First-principles data

elementary step Ru(cymene)(chd)(ads) → Ru(cyclo[C(C(CH$_3$)$_2$)CHCHC(CH$_3$)CHCH])(chd)(ads) + H(ads) on Ru(0001) at a CO precoverage of 5.7 nm⁻², 1.59 nm² cell, chd: 1,3-cyclohexadiene, cymene: p-cymene / harmonic transition-state theory on RPBE//rev-vdW-DF2 (remark: may be too fast, as any rise to the separated fragments isn't counted; the reactant is unbound in this method, so this means little) / log10 of the forward rate coefficient in s⁻¹ at 200 °C 3.9 / log10 of the forward rate coefficient in s⁻¹ at 300 °C 5.5 / log10 of the forward rate coefficient in s⁻¹ at 400 °C 6.7